mBEEF gives α-iron disilicide a density of states within about 0.4 eV of the Fermi level of 0.352 states/eV per atom. DFT (r2SCAN) predicts that a neutral Pt-on-Si antisite in Zr2PtSi2 (Immm) (35-atom cell) has a density of states within about 0.4 eV of the Fermi level of 0.513 states/eV per atom. DFT-LDA predicts that substitutional molybdenum on the titanium site (13-fold site) in Ti4In2C (I41/amd) (on 1 of 16 sublattice sites) has a density of states within about 0.4 eV of the Fermi level of 0.767 states/eV per atom. r²SCAN+SOC gives a neutral vacancy on the rhodium sublattice in RhNi (I41/amd) (periodic cell with 36 atoms) a density of states within about 0.4 eV of the Fermi level of 1.612 states/eV per atom.